amorphous InGaZnO4 with 6.9 OH groups/nm², surface Zn atom (bonded to 4 O; 1.1 Å below the adsorbate-free surface's top heavy atom) beside intact adsorbed TiCl4, surface concentration Γ = 0.86 nm⁻² by PBEsol ΔSCF on r²SCAN+rVV10 geometries (remark: its lab check passed, but had no case like this; one small patch, and a learned potential made the glass; the surface is metastable, as it has a lower form; a bond of the surface opens) => ΔBE(Zn 2p3/2) vs. the substrate peak 0.89 eV
bare wurtzite ZnO(10-10), surface Zn atom (bonded to 2 O, and to 2 Cl of the adsorbate; 1.4 Å above the adsorbate-free surface's top heavy atom) beside the adsorbed product of the step HfCl3* → HfCl2* + Cl* (earlier: HfCl4 dissociates at its bond to Cl), coverage 0.75 per nm² by HSE06 ΔSCF on r²SCAN+rVV10 geometries (remark: its lab check passed, but had no case like this; the product may have lower forms) => ΔBE(Zn 2p3/2) vs. the substrate peak 1.44 eV